rhombohedral In5N3PAs [R3m] | PBEsol (remark: doubtful) | electronic density of states near the Fermi level (within about 0.2 eV) 0.108 states/eV per atom
orthorhombic CuO2F [C222_1], biaxially strained by -2% in the (001) plane | vdW-DF-C09 | electronic density of states near the Fermi level (within about 0.2 eV) 0.232 states/eV per atom | strain energy per atom 3.609 meV/atom | average in-plane stress (tensile positive) -2.942 GPa